Calculations on LiAsF4 (space group C2) with r²SCAN yield a magnetization M of 0.00 μ_B/atom. Calculations on LaTiAsO (space group P4/nmm) with r²SCAN yield a magnetization M of 0.00 μ_B/atom. With r²SCAN, we obtain for Rb3GdO3 (space group Cmcm) a magnetization M of 0.00 μ_B/atom. Calculations on TiTaNb (space group P4/nmm) with r²SCAN yield a magnetization M of 0.00 μ_B/atom. Calculations on AlB3O6 (space group P63/mmc) with PBE yield a magnetization M of 0.00 μ_B/atom. With PBE, we obtain for Mg(NO3)2 (space group I-42d) a magnetization M of 0.00 μ_B/atom. With r²SCAN+U, we obtain for Ni5W2O12 (space group R-3) a magnetization M of 0.00 μ_B/atom. With PBE, we obtain for Nb2B3 (space group Cmcm) a magnetization M of 0.00 μ_B/atom.